DFT results

RhPt2Cu4Ni (I4/mmm) by DFT (PBEsol) => calculated band gap 0.0 eV
NbAu2Ag, film, in (110) orientation,, thickness ~8 Å, Cu replacing the outermost Ag atoms by DFT (PBEsol) => calculated band gap 0.0 eV
Sr2PdIn2, film, in (001) orientation,, ≈11-Å-thick layer, indices in the ordered crystal's lattice basis by HSE06 hybrid DFT => calculated band gap 0.0 eV
orthorhombic SiAs2 (Pbam), sheet, 1 layer by HISS => calculated band gap 2.4 eV
CsMnVCl6 (P312), (11-20) surface, 12.6 Å film by HSE06 hybrid DFT => calculated band gap 2.6 eV
Sr2CuF8 (C2/m) by HSE06 hybrid DFT => calculated band gap 1.3 eV
ScHOSe (P21/m) by BEEF-vdW => calculated band gap 1.4 eV
AuAl (P4/nmm), (101)-oriented surface, d_slab = 8.8 Å by LDA (VWN) => calculated band gap 0.0 eV; vs expt.: bulk AuAl (phase not stated): band gap 0 eV (metallic, no gap)
Sr2HgGe (Fm-3m), (110)-oriented surface, d_slab = 10.9 Å by r2SCAN meta-GGA => calculated band gap 0.2 eV
CsCNSe (Pnma), (010)-oriented surface, d_slab = 15.9 Å by WC => calculated band gap 3.9 eV
KSnFI2 (P21/m), sheet, 2 layers by DFT-LDA => calculated band gap 2.6 eV
Ta5Cu (C2/m) by HSE06 hybrid DFT => calculated band gap 0.0 eV
LaCoPdP2, film, in (110) orientation,, ~8 Å slab cut parallel to {100} of the tetragonal parent structure, with Fe occupying the outermost Co sites by HSE06 hybrid DFT => calculated band gap 0.0 eV
LiLuPtGe (F-43m) by HSE06 hybrid DFT => calculated band gap 0.8 eV
rhombohedral NdOF, (11-20)-oriented surface, d_slab = 3.9 Å by HSEsol => calculated band gap 4.4 eV
AgCuGa2Se4 (Amm2) by HSE06 hybrid DFT => calculated band gap 0.9 eV